DFT results

[r2SCAN+rVV10] CoSi₂(111) (bare, Si-Co-Si termination), surface Co atom (bonded to 7 Si, and to Cl of the adsorbate; 0.5 Å below the adsorbate-free surface's top heavy atom) beside reacted Si2Cl6 (split into Cl5Si2 (on Co) and Cl (on Co and Si)), areal coverage of 0.91 per square nanometer (remark: other products may be lower): distance from Co to its nearest bonded Si neighbour = 2.30 Å, d_max(Co–Si) = 2.37 Å, substrate–adsorbate bond distance d(Co–Cl) = 2.35 Å